Computed values

formula & space group & case & theory & remark & result \\
\hline
Al8Si(101) & I4/mmm & 14.4 Å film & DFT-LDA & - & theoretical electronic band gap 0.00 eV \\
ordered Si1.5Ge0.5C(010) & Cm & 9.3 Å film & r²SCAN & - & density of states within about 0.2 eV of the Fermi energy 0.217 states/eV per atom \\
IrPt2B2 & C2/m & (001) surface, 10.8 Å film & vdW-DF & - & theoretical electronic band gap 0.00 eV \\
AlZn4Pd3La2 & P-4m2 & neutral missing Zn atom (VZn) (site 2 of 3), 30-atom cell, from the pure elements & GGA-PBEsol & - & energy of formation 1.19 eV \\
NaAgMnTe2 & P3m1 & Bi substituting for Te (next to 1 Ag and 3 Mn), 1 in 12 & HSE & not the ground state & theoretical largest energy gap near the Fermi level 1.092 eV; theoretical ε(lowest unoccupied) − ε(highest occupied) 0.000 eV; net spin magnetisation per cell 29 Bohr magnetons; maximum site-projected spin moment 4.497 Bohr magnetons \\
Fe2MnGe & - & (110)-oriented film, about 8 Å thick, with Ru for the outermost Fe & r²SCAN & - & theoretical electronic band gap 0.00 eV \\
ordered In0.6Al0.4P0.6Sb0.4 & Cm & - & SG4 & - & V/N 26.6 Å3/atom \\
Nb2PtSe6 & C2/m & two-dimensional (2D) nanosheet, 1 layer & r²SCAN+rVV10+SOC & - & density of states within about 0.2 eV of the Fermi energy 0.190 states/eV per atom \\
Ni3CoYb2Si4 & C222 & - & HSE & - & theoretical electronic band gap 0.00 eV \\
Y2InSn2 & P4/mbm & (100) surface, 11.6 Å film & r²SCAN+D3(BJ)-ATM & - & work function φ 3.36 eV \\
trigonal BaSi2 & - & neutral missing Ba atom (VBa), 27-atom cell, Ba-rich & r²SCAN+SOC & - & energy of formation 2.61 eV \\
PdNbSi(10-10) & P-62m & 3.7 Å film & HSE & - & density of states within about 0.2 eV of the Fermi energy 0.421 states/eV per atom \\
Mo6BaTe6 & P-6 & Sb at the Mo position (SbMo) (site 1 of 2), 1 in 12 & r²SCAN & - & net spin magnetisation per cell 1 Bohr magnetons; maximum site-projected spin moment 0.171 Bohr magnetons \\
GaAg3Ba4 & Pmm2 & neutral missing Ag atom (VAg) (site 1 of 3), 32-atom cell & GGA-PBEsol & - & density of states within about 0.4 eV of the Fermi energy 0.840 states/eV per atom \\
Bi3SbGa2Te9 & Cm & two-dimensional (2D) nanosheet, 2 layers & optB88-vdW & doubtful & conduction band minimum below the vacuum level 4.79 eV \\
CoLaBC & P4/nmm & neutral missing B atom (VB), 32-atom cell & r²SCAN & - & density of states within about 0.4 eV of the Fermi energy 0.677 states/eV per atom; net spin magnetisation per cell 0.000 Bohr magnetons; maximum site-projected spin moment 0.000 Bohr magnetons \\
In4Pd5Hf & P4/mmm & neutral missing Pd atom (VPd) (site 2 of 3), 40-atom cell & r²SCAN & - & density of states within about 0.4 eV of the Fermi energy 0.343 states/eV per atom \\
SnCu2TeS2 & Cc & - & DFT-LDA & doubtful: it includes the strain energy of another functional's geometry & enthalpy of formation -0.26 eV/atom \\
ordered Ta0.75Nb0.25As0.5P0.5 & Cm & - & PET-MAD-S 1.6 (machine-learned potential) & - & compression modulus 167 GPa \\
Cd2MgCl6 & C2/m & two-dimensional (2D) nanosheet, 3 layers & HSE06+D3 & - & valence band maximum below the vacuum level 8.87 eV \\
ZnAuNb4C2 & P-6m2 & - & rev-vdW-DF2 & - & density of states within about 0.4 eV of the Fermi energy 0.495 states/eV per atom \\
CaNiIn2 & Cmcm & (001) surface, 7.5 Å film & r²SCAN+rVV10 & doubtful: it includes the strain energy of another functional's geometry & E_surf 1.31 J/m² \\
AlW & Fd-3m & - & r²SCAN & - & V/N 15.1 Å3/atom \\
Zn6CuPtBa2 & R-3m & Ga at the Zn position (GaZn), 1 in 18 & SevenNet-0 (machine-learned potential) & - & substitution energy E_sub -0.33 eV \\
Ga2In3MgO8 & Imm2 & - & LDA (VWN) & - & density of states within about 0.4 eV of the Fermi energy 0.094 states/eV per atom \\
β-WP2 & - & Fe at the W position (FeW), 1 in 12 & r²SCAN+rVV10 & - & density of states within about 0.4 eV of the Fermi energy 0.187 states/eV per atom; spin polarization ratio near the Fermi energy 13.84 %; net spin magnetisation per cell 1.795 Bohr magnetons; maximum site-projected spin moment 2.049 Bohr magnetons \\
A15-type V3Ge & - & Sb at the Ge position (Sb_Ge), 1 in 8 & HSE12s & doubtful: the cell isn't fully relaxed & density of states within about 0.4 eV of the Fermi energy 0.811 states/eV per atom \\
MoV2Si(110) & Ama2 & 9.6 Å film & r²SCAN & - & work function φ 4.10 eV \\
CaNi2RuO6 & R3 & Al substituting for Ru, 1 in 4 & r²SCAN & - & lattice constant a 5.104 angstrom; c-axis length 14.05 angstrom; average distance from the dopant site to its 6 nearest neighbors 1.919 angstrom; change in cell volume per atom -1.753 % \\
Ti6Ni2N & C2/m & (100) surface, 5.0 Å film & GGA-PBEsol & - & density of states within about 0.2 eV of the Fermi energy 1.580 states/eV per atom \\
In2S3(010) & Fddd & 5.4 Å film & HISS & - & valence band maximum below the vacuum level 7.41 eV \\
HgTl2SiTe4 & I-42m & - & ωB97X & - & theoretical electronic band gap 4.79 eV \\